HSE06 predicts that a substitutionally disordered alloy of AlxB1−xP (x = 0.969) (F-43m, no. 216) has a calculated band gap in the presence of spin-orbit coupling of 2.22 eV and a calculated bowing parameter b of the energy gap of 1.20 eV.